Computed values

Crystal; Case; Functional; Remark; Transition level above valence band of In0.5Ga0.5As (-1/-3) [eV]
V_As close to the interface of Al2O3 and As-terminated In0.5Ga0.5As(001); 6.8 Å into the In0.5Ga0.5As from interface 1, the upper As-terminated (001) face of In0.5Ga0.5As against Al2O3, at a site bonded to 2 Ga + 2 In; HISS; "one site in one model; one charge is only metastable; the defect moves or rebonds away from this site; not converged with the cell's size; the same calculation in HSE06 missed its lab check"; 1.11